DFT results

HSE06@PBE run on valentinite (antimony trioxide), (001) slab, 5.4 Å film finished: calculated Eg (direct) = 1.355 eV; vs measured: bulk Sb2O3 (orthorhombic, Pccn): optical gap = 3.3 eV